We ran DFT-PBEsol on hafnium-doped, cation-deficient AlN, hexagonal BN-like polymorph with planarity enforced, 6.25% dopant and 2.08% compensating vacancies on cation sites (cell and ions relaxed to zero stress, single Al44Hf3N48 SQS cell) (remark: not checked against measurements) and found that its lattice constant a is 3.327 Å and its lattice constant c is 4.205 Å.
We ran DFT-r2SCAN on a Zn atom (bonded to 5 O; 2.72 Å from the defect) at interstitial H (charge +1; as a hydroxyl; nearest metals Ga at 2.4 Å, Ga at 2.5 Å, Zn at 2.7 Å, Ga at 3.0 Å and Ga at 3.1 Å) in glassy InGaZnO4 (remark: such values missed their lab check; a learned potential made the glass) and found that its quadrupole coupling C_Q of ⁶⁷Zn is 11.3 MHz and its field-gradient asymmetry η is 0.54.
When the ligand transfer F* + SiCl4 → Cl* + SiFCl3, which hands Cl to a top Zn atom (originally bonded to 5 F) on ZnF2(110) (1.65 nm² surface cell) is calculated with RPBE//r2SCAN+rVV10 (remark: r2SCAN+rVV10 missed its lab check on barriers), the activation barrier (from the adsorbed state) is 0.67 eV, the transition-state energy (relative to the separated reactants) is 1.04 eV, the reverse barrier (from the adsorbed products) is 0.69 eV and the overall barrier (largest rise from any state to a later one, desorption included) is 1.04 eV.
When the gas-phase dissociative ionization e⁻ + GaMe2(iPr) → GaMe(iPr)⁺ + CH3 + 2 e⁻ is calculated with B2GP-PLYP-D3(BJ)//ωB97X-D3(BJ) (remark: not checked against measurements), the thermochemical threshold energy at 0 K is 8.88 eV.
When conversion of surface-bound cyclo[CCH(O)CHCHCHCH] to cyclo[CCCH(O)CHCHCH] by O adatoms, with OH* as co-product, on Rh(211) is calculated with harmonic transition-state theory on r2SCAN+rVV10//rev-vdW-DF2 (remark: the same calculation in rev-vdW-DF2 missed its lab check on barriers; the slab's lower magnetic state isn't used), the log10 of the forward rate constant in s⁻¹ (200 °C, per site at unit coverages) is 1.4, the log10 of the forward rate constant in s⁻¹ (300 °C, per site at unit coverages) is 3.5, the log10 of the forward rate constant in s⁻¹ (400 °C, per site at unit coverages) is 5.0 and the log10 of the backward rate constant in s⁻¹ (300 °C, per site at unit coverages) is 0.5.
When H2* → 2 H* on CH-precovered Ir(111) (7.8 CH/nm²) (surface cell area 1.03 nm²) is calculated with r2SCAN+rVV10//rev-vdW-DF2 (remark: the same calculation in rev-vdW-DF2 missed its lab check on clean surfaces' barriers; a stray imaginary mode, so a lower structure may lie near; the saddle is mainly another motion than the bond's breaking), the activation barrier from the adsorbed reactant is 0.22 eV, the reverse activation barrier from the separately adsorbed products is 0.99 eV and the energy of the transition state relative to the gas-phase reactant is 0.07 eV.
We ran DD-r2SCAN on interstitial F next to interstitial H in CaF2 (Fm-3m) (in its lowest form at each charge) (remark: the supercell may bias an open shell's anisotropy; not checked against measurements) and found that its lowest principal value of the elastic dipole (positive if it expands the crystal) (charge +1, Fermi level at the valence band top) is 4.0 eV, its middle principal value of the elastic dipole (positive if it expands the crystal) (charge +1, Fermi level at the valence band top) is 7.3 eV and its highest principal value of the elastic dipole (positive if it expands the crystal) (charge +1, Fermi level at the valence band top) is 11.7 eV.
We ran B3LYP-D4/C-PCM on the intermediate species in Y–O bond rupture via F⁻ attack on YCl2(H2O)-OY(OH)2(H2O) (a molecular model of Y2O3) in aqueous medium (3 further explicit waters, etchant at 1 mol/L, a path on which the metal first binds the new group; at this point: with the bond whole and a new group other than water on the metal) and found that its Y-O distance (bond to the leaving group) is 2.262 Å, its Y-F distance (new bond) is 2.135 Å and its angle between the new bond and the bond to the leaving group is 91 degrees.